1. amorphous ZrO2 film on amorphous Al2O3, O vacancy (charge +2; 1.1 Å into the amorphous Al2O3 from the interface; nearest its centre are O at 1.5 Å, Al at 1.7 Å and Al at 2.2 Å) in a stack: PBEsol on HSE06 geometries (remark: atoms' shifts narrowly missed their lab check; one small model of the interface) initial-state shift in the 1s binding energy of one oxygen atom caused by the defect centered 1.5 Å away 0.87 eV, initial-state shift in the 2p binding energy of one aluminum atom caused by the defect centered 1.7 Å away 0.74 eV, initial-state shift in the 2p binding energy of one aluminum atom caused by the defect centered 2.2 Å away 0.75 eV, initial-state shift in the 1s binding energy of one oxygen atom caused by the defect centered 2.2 Å away 1.23 eV, initial-state shift in the 1s binding energy of one oxygen atom caused by the defect centered 2.4 Å away 1.03 eV, initial-state shift in the 3d binding energy of one zirconium atom caused by the defect centered 2.4 Å away 0.54 eV
2. orthorhombic Hf0.5Zr0.5O2 capacitor with TiN(111) electrodes, Al on Zr's site (2.8 Å into the orthorhombic Hf0.5Zr0.5O2 from the electrode's outer plane that the polarization points towards; nearest its centre are Al at 0.0 Å, O at 1.8 Å and O at 1.9 Å) in a stack: PBEsol on r2SCAN geometries (remark: atoms' shifts narrowly missed their lab check; one small model of the interface; the stack's own moments are left out) initial-state shift in the 1s binding energy of one oxygen atom caused by the defect centered 3.0 Å away -0.05 eV, initial-state shift in the 4f binding energy of one hafnium atom caused by the defect centered 3.1 Å away -0.10 eV, initial-state shift in the 1s binding energy of one oxygen atom caused by the defect centered 3.2 Å away -0.32 eV, initial-state shift in the 4f binding energy of one hafnium atom caused by the defect centered 3.2 Å away 0.03 eV, initial-state shift in the 2p binding energy of one titanium atom caused by the defect centered 3.5 Å away 0.19 eV, initial-state contribution to the defect-induced Hf 4f binding-energy shift ΔE_B of an individual atom 3.5 Å from the defect center (algebraically lower of 2 distinct shifts at that distance) -0.21 eV
3. HfO2 (monoclinic, (001) orientation) on SiO2 (amorphous), O vacancy (charge +2; 3.4 Å into the monoclinic HfO2 from the interface; nearest its centre are O at 0.3 Å, Hf at 2.0 Å and Hf at 2.1 Å) in a stack: PBEsol on HSE06 geometries (remark: atoms' shifts narrowly missed their lab check; one small model of the interface; atoms move off their sites; the defect has rebonded away from its first site) initial-state shift in the 1s binding energy of one oxygen atom caused by the defect centered 0.3 Å away 1.37 eV, initial-state shift in the 4f binding energy of one hafnium atom caused by the defect centered 2.0 Å away 0.56 eV, initial-state contribution to the defect-induced Hf 4f binding-energy shift ΔE_B of an individual atom 2.1 Å from the defect center (algebraically lower of 2 distinct shifts at that distance) 0.48 eV, defect-induced Hf 4f core-level binding energy shift (initial-state approximation, single atom at 2.1 Å from the defect centre, higher-valued of 2 groups there) 1.09 eV, initial-state shift in the 1s binding energy of one oxygen atom caused by the defect centered 2.5 Å away 0.66 eV, initial-state contribution to the defect-induced O 1s binding-energy shift ΔE_B of an individual atom 2.6 Å from the defect center (algebraically lower of 2 distinct shifts at that distance) 0.40 eV
4. amorphous Al2O3 film on amorphous SiO2, O vacancy (charge +2; 0.5 Å into the amorphous Al2O3 from the interface; nearest its centre are O at 1.6 Å, Al at 1.8 Å and O at 2.1 Å) in a stack: PBEsol on HSE06 geometries (remark: atoms' shifts narrowly missed their lab check; one small model of the interface; includes a wider rearrangement of the stack) initial-state shift in the 1s binding energy of one oxygen atom caused by the defect centered 1.6 Å away 1.20 eV, initial-state shift in the 2p binding energy of one aluminum atom caused by the defect centered 1.8 Å away 0.35 eV, initial-state shift in the 1s binding energy of one oxygen atom caused by the defect centered 2.1 Å away -1.23 eV, initial-state shift in the 2p binding energy of one aluminum atom caused by the defect centered 2.6 Å away 0.66 eV, initial-state shift in the 1s binding energy of one oxygen atom caused by the defect centered 2.7 Å away 0.68 eV, initial-state shift in the 2p binding energy of one aluminum atom caused by the defect centered 2.7 Å away 1.27 eV
5. amorphous HfO2 film on amorphous Al2O3, O vacancy with added H (charge +1; 0.5 Å into the amorphous HfO2 from the interface; nearest its centre are H at 0.0 Å, Hf at 1.9 Å and O at 2.7 Å) in a stack: PBEsol on HSE06 geometries (remark: atoms' shifts narrowly missed their lab check; one small model of the interface; includes a wider rearrangement of the stack; atoms move off their sites) initial-state contribution to the defect-induced O 1s binding-energy shift ΔE_B of an individual atom 3.2 Å from the defect center (algebraically lower of 2 distinct shifts at that distance) 0.12 eV, defect-induced O 1s core-level binding energy shift (initial-state approximation, single atom at 3.2 Å from the defect centre, higher-valued of 2 groups there) 0.20 eV, initial-state shift in the 2p binding energy of one aluminum atom caused by the defect centered 3.3 Å away 0.11 eV, initial-state shift in the 1s binding energy of one oxygen atom caused by the defect centered 3.4 Å away -0.19 eV